First-principles data

## tetragonal Rb2KInF6
r²SCAN results
mass per unit volume: 3.90 g/cm^3

## MgPd2Au [Fm-3m]
r²SCAN results
mass per unit volume: 11.3 g/cm^3

## AgSn2Se4 [I-4, #82]
r2SCAN+rVV10 results
mass per unit volume: 5.60 g/cm^3

## PdGa6Al [C2/m]
r²SCAN results
mass per unit volume: 6.51 g/cm^3